PBE0-D3(BJ) run on gaseous CuCl(NCMe), NCMe: acetonitrile finished: Cu-Cl distance (centre to ligand) = 2.062 Å, Cu-N distance (centre to ligand) = 1.811 Å, intrinsic atomic orbital charge on the central Cu = 0.60 e, Bader charge on the central Cu = 0.61 e